First-principles data

Task: estimate the r2SCAN, from the optical spectrum result for La2O (space group R-3m).
Answer: free-carrier plasma energy 1.00 eV

Task: estimate the r²SCAN result for CaTi₂O₄ (space group #63).
Answer: formation energy from the elements -3.2 eV per atom